Simulation summary

* HfFeNi4 [R3m]: RPA@PBEsol (remark: doubtful: it includes the strain energy of another functional's geometry) enthalpy of mixing ΔH_mix from the F-43m end members HfFe5 and HfNi5 7.834 meV/atom